{"formula": "a 6-atom Mo cluster on bare Si0.5Ge0.5(100), with buckled dimers (p(2×2))", "case": "unreacted with the surface", "xc": "rev-vdW-DF2", "remark": "the same calculation in r2SCAN+rVV10 missed its lab check; may include a change of the surface itself; an atom lies within the surface; a larger cell may hold a lower, longer shape; rests on an intact structure that is metastable against reacting with the surface; the flat form isn't level", "energy of the heaped or upright form less the flat-lying form [eV]": -1.64}
{"formula": "amorphous In-Ga-Zn-O (In:Ga:Zn = 10:1:1)", "case": "O atom (of a hydroxyl; neighbours In at 2.08 Å (which has 5 O), In at 2.13 Å (6 O); H at 0.970 Å; 0.97 Å from the defect) at interstitial H (charge +1; as a hydroxyl; nearest metals In at 2.5 Å, In at 2.7 Å, Ga at 2.7 Å, In at 2.8 Å and In at 2.9 Å), 1 eV broadening, energy scale calibrated to ZnO's measured peak", "xc": "r²SCAN with a full core hole", "remark": "such values missed their lab check; a learned potential made the glass; includes a lasting rearrangement of the glass", "oxygen K-edge XAS onset (0.25 Mb cross-section threshold) [eV]": 533.47, "centroid energy of the O K-edge absorption spectrum between 528 and 548 eV [eV]": 539.64, "X-ray absorption peak energy E_p (O K edge, 1st of 3 peaks) [eV]": 536.2, "position of the 2nd of 3 oxygen K-edge absorption peaks [eV]": 539.4, "O K-edge absorption peak energy (3rd of 3 peaks) [eV]": 546.9}
{"formula": "Si-Ge bond breaking by OH⁻(aq) in SiGe modeled as a SiF₃-GeH₃ cluster", "case": "3 further explicit waters, etchant at 1 mol/L, associative path", "xc": "PBE0-D3(BJ)/SMD//B3LYP-D4", "remark": "this method missed its lab check; the change with temperature is unreliable; ωB97M-V's barriers for Ge and SiGe are far above those from measured etch rates", "decadic logarithm of the Eyring–Polanyi rate per bond in s⁻¹ at 80 °C with etchant at 1 mol dm⁻³": 4.8}
{"formula": "Pd₂Ca₃", "sg": "R-3", "case": "r2SCAN structure", "xc": "r2SCAN", "specific Sharvin conductance, (0001) plane [×10¹⁵ S/m²]": 0.272, "specific Sharvin conductance, (10-10) plane [×10¹⁵ S/m²]": 0.225, "specific Sharvin conductance, (11-20) plane [×10¹⁵ S/m²]": 0.225, "specific Sharvin conductance, (10-11) plane [×10¹⁵ S/m²]": 0.233}
{"formula": "4H-SiC(0001), with one H on each top Si atom, after adsorbing 1.0 HF per nm²", "case": "0.98 nm² cell", "xc": "r²SCAN+rVV10", "remark": "a rebuilt layer, which a real surface needn't reach; on the hexagonally stacked one of this polytype's two terraces", "mean Bader charge of added H bonded to 1 Si [e]": -0.73, "r(H-Si), average bond length for added H atoms bonded to 1 Si [Å]": 1.446}
{"formula": "wurtzite AlN with charge-compensating vacancies on 2.08% of cation sites and 2.08% of N sites", "case": "stress-free, Al47N47 cell, single domain", "xc": "LDA", "e33 piezoelectric coefficient [C m⁻²]": 1.68, "e31 piezoelectric coefficient [C m⁻²]": -0.65, "e15 piezoelectric coefficient [C m⁻²]": -0.34, "substrate-clamped piezoelectric coefficient (e31,f) [C m⁻²]": -1.20}
{"formula": "Ru(0001), with a full layer of H in fcc hollows", "case": "C atom (in C11H24HfN3, which has no bond to the surface; bonded to 3 H and N; 3.9 Å above the adsorbate-free surface's top heavy atom) of reacted HfCp(NMe2)3 (turned into C11H24HfN3 (with H from the slab, with no bond to the surface)), coverage 0.99 per nm²", "xc": "r²SCAN on r²SCAN+rVV10 geometries", "remark": "other products may be lower", "Bader atomic charge q(C) in the electronic ground state [e]": 0.36}
{"formula": "GaF₃ in amorphous form", "case": "reaction Ga(CH3)2* + F* + CH4(g) → Ga(CH3)3* + HF(g) at a top Ga atom (originally bonded to 5 F), 1.39 nm² cell", "xc": "RPBE//r²SCAN+rVV10", "remark": "not checked against measurements; a state may be metastable; one site of one small amorphous model", "reaction energy of the ligand's uptake [eV]": 0.88}
{"formula": "the gas-phase dissociation ZrCl3(NEtMe)⁺ → ZrCl2(NEtMe) + Cl⁺", "xc": "ωB97M-V//ωB97X-D3(BJ)", "remark": "not checked against measurements", "dissociation energy at 0 K [eV]": 9.56}
{"formula": "OH-terminated amorphous TiO₂ (4.1 OH nm⁻²)", "case": "reaction O-[C6H11]* + MoO2Cl2 → O-MoOCl2(O[C6H11])* at a full inhibitor layer of 3-hexyne (bound by hexyne + H* → C6H11*; 2.7 per nm²), less one molecule per cell,, 1.46 nm² cell", "xc": "r²SCAN+rVV10", "remark": "not checked against measurements; one patch of a glass that a learned potential made", "transition-state energy referenced to the reactants at infinite separation [eV]": 0.55, "reaction barrier from the adsorbed state [eV]": 1.58, "ΔE_r for forming the adsorbed products from the non-interacting reactants [eV]": -1.14}
{"formula": "cubic zinc telluride", "case": "hydrogen in an interstitial position, in its lowest form at each charge", "xc": "HSE06", "remark": "not checked against measurements", "shift of the defect formation energy on -1.5% hydrostatic volume change, q = -1, Fermi level pinned at the valence band maximum [meV]": 18, "shift of the defect formation energy on +1.5% hydrostatic volume change, q = -1, Fermi level pinned at the valence band maximum [meV]": -23, "formation energy shift for q = -1 at E_F = E_V under -2% in-plane biaxial strain on (001), energetically preferred orientation [meV]": -50, "formation energy shift for q = -1 at E_F = E_V under +2% in-plane biaxial strain on (001), energetically preferred orientation [meV]": -132, "strain-induced shift in formation energy for the lowest-energy defect orientation, uniaxial stress along [110], -1% strain, q = -1, E_F = E_VBM [meV]": -56, "strain-induced shift in formation energy for the lowest-energy defect orientation, uniaxial stress along [110], +1% strain, q = -1, E_F = E_VBM [meV]": -35}
{"formula": "amorphous form of InGaZnO₄", "case": "O atom (bonded to 1 In, 1 Ga and 2 Zn; to 1 In and 2 Zn without the defect; 3.66 Å from the defect) at interstitial H (charge -1; as a hydroxyl; nearest metals Zn at 2.6 Å, Zn at 2.7 Å, In at 2.7 Å, Ga at 3.1 Å and Ga at 3.3 Å)", "xc": "r2SCAN", "remark": "not checked against measurements; a learned potential made the glass; metals trap two of the electrons, and in HSE06 such forms are almost never as stable as charge +1; includes a lasting rearrangement of the glass; without the cell's charged background, about 0.2 eV higher per unit of positive charge; with the core hole its sign may differ", "initial-state ΔBE(O 1s) vs. the O mean in the defect-free film [eV]": -0.20, "initial-state O 1s core-level binding energy shift relative to the same atom in the defect-free structure [eV]": 0.30}